* amorphous InZnO_x (In/Zn = 1/5), O atom (bonded to 4 Zn; 2.76 Å from the defect) at an O vacancy with one H 3.5 Å away (charge -1; as H on metal; the missing O was bonded to 1 In and 3 Zn; the metals nearest to the vacant site are In at 1.6 Å, Zn at 1.9 Å, Zn at 2.6 Å, Zn at 2.6 Å and Zn at 3.0 Å): LAK on r²SCAN geometries (remark: such values missed their lab check; a learned potential made the glass; metals trap two of the electrons, and in HSE06 such forms are almost never as stable as charge +1; includes a lasting rearrangement of the glass) quadrupole coupling C_Q of ¹⁷O 1.75 MHz
* amorphous GaZnO_x (Ga/Zn = 5/1), O atom (bonded to 2 Ga and 1 Zn at 1.85 to 1.96 Å), pristine, quenched model 4: HSE06 on r²SCAN geometries (remark: such values missed their lab check; a learned potential made the glass) quadrupole coupling C_Q of ¹⁷O -4.21 MHz